{"compound": "Ni2Cu8Zn", "space_group": "C2/m, no. 12", "method": "r2SCAN meta-GGA", "formation energy [eV/atom]": -0.02}
{"compound": "NiIrZn2", "space_group": "P4/mmm, no. 123", "method": "r2SCAN meta-GGA", "resistivity times mean free path along worst axis [×10⁻¹⁶ Ω m²]": 15.3}
{"compound": "La3ZrN4", "space_group": "Cmmm, no. 65", "method": "r2SCAN meta-GGA", "field gradient Vzz (Zr) [×10²¹ V/m²]": -7.83, "field gradient's asymmetry (Zr)": 0.36, "quadrupole coupling size (Zr) [MHz]": 33.3, "highest NQR line (Zr) [MHz]": 9.76}
{"compound": "MnPt8Al2", "space_group": "C2/m, no. 12", "method": "r2SCAN meta-GGA", "electrons per atom (filled shells, Mn 3d)": 5.4, "band centre from the Fermi level (filled shells, Mn 3d) [eV]": -3.07, "electrons per atom (filled shells, Pt 5d)": 9.0, "band centre from the Fermi level (filled shells, Pt 5d) [eV]": -3.52, "electrons per atom (filled shells, Al 3p)": 2.2, "band centre from the Fermi level (filled shells, Al 3p) [eV]": -5.01}